Compound  Symmetry  Functional  Lattice constant a [Å]  Lattice constant c [Å]
NbWAl6  P4/mmm  DFT-PBEsol  3.815  8.390